First-principles data

O vacancy with 2 N in place of 2 O beside it near the interface of amorphous SiO2 on amorphous InGaZnO4, 1.6 Å into the a-SiO2 from interface 1 by HSE06 (remark: one site in one model; a lower electronic state wasn't relaxed; includes a wider rearrangement of the stack; an unsure charge correction; not checked against measurements) -> passivation reaction energy, atom exchange with N2 and O2 molecules, negative for an exothermic reaction, with the Fermi level at mid-gap of amorphous InGaZnO4 8.26 eV